[DD-PBE0 on HSE06 geometries] monoclinic hafnium oxide [P2_1/c], substitutional S impurity at the O site adjacent to a substitutional Zr impurity at the Hf site, charge -1, spin 1/2, on the O site with 3 Hf at a mean 2.08 Å, about C1 symmetry, nucleus: Hf with 7 O at 2.05 to 2.27 Å, 3.16 Å from the atom with the most spin: net spin on the atom (in its Voronoi cell) = 0.103 electrons
[DFT (r2SCAN)] amorphous Ga-Zn oxide (Ga:Zn = 1:5), Zn atom (bonded to 3 O; to 4 O without the defect; 2.61 Å from the defect) at an O vacancy holding one H (charge +1; as H on metal; the missing O was bonded to 2 Ga and 1 Zn; nearest metals Ga at 1.9 Å, Ga at 2.0 Å, Zn at 2.6 Å, Zn at 3.0 Å and Zn at 3.4 Å) (remark: not checked against measurements; a learned potential made the glass; without the cell's charged background, about 0.2 eV higher per unit of positive charge; with the core hole its sign may differ): initial-state Zn 1s binding-energy shift (relative to its element's mean in the defect-free film) = 0.98 eV, initial-state Zn 1s binding-energy shift (relative to the same atom without the defect) = 1.07 eV